DFT results

free-standing Hf0.5Zr0.5O2 slab (parent phase: non-polar orthorhombic Pbcn, orientation: (101), cation layers: 8), indexed on a 4.9 × 5.7 × 5.2 Å cell, Hf and Zr in alternate planes, with 3 H2O taken up on each face per 41 Å² cell by PBEsol on r2SCAN+rVV10 geometries (remark: not checked against measurements; sensitive to the arrangement of H) -> magnitude of the vacuum-level step across the film 0.00 eV